wurtzite GaN [P63mc], Tc on Ga's site, charge +2, spin 1, about C3v symmetry, nucleus: Ga with 4 N at 1.93 to 2.03 Å, 3.26 Å from the atom with the most spin, mean of 3 alike | PBEsol on HSE06 geometries | ⁶⁹Ga quadrupole coupling constant 26.2 MHz | spin density integrated over the atom's Voronoi cell 0.015 electrons
monoclinic Ga₂O₃, Be–vacancy defect pair (Be_{Ga}–V_{O}), charge 0, spin 1/2, on the Ga site with 4 O at a mean 1.84 Å and the O site with 3 Ga at a mean 1.91 Å, about Cs symmetry, nucleus: Ga with 4 O at 1.83 to 1.86 Å, 3.31 Å from the atom with the most spin, mean of 2 alike | hybrid DFT (HSE06) (remark: this charge is never the stable one) | ⁶⁹Ga quadrupole coupling constant 16.1 MHz | electric field gradient asymmetry parameter 0.87 | spin density integrated over the atom's Voronoi cell 0.006 electrons | PAW-sphere s spin population of the atom 0.004 electrons | p-projected spin magnetization within the atom's PAW sphere 0.002 electrons | atomic d spin population ρd (PAW sphere) 0.001 electrons